Calculated properties

PET-OMat-S (machine-learned potential) predicts that GeRu<sub>4</sub>Zn<sub>2</sub>Zr (space group No. 123) has a ΔH<sub>f</sub> of -0.2 eV per atom.
SevenNet-0 (machine-learned potential) gives AsNbS (space group No. 71) (uniaxially strained by +3% along [001]) a total energy per atom referenced to zero strain of 4.003 meV atom⁻¹ and a uniaxial tensile stress (negative in compression) of 2.372 GPa.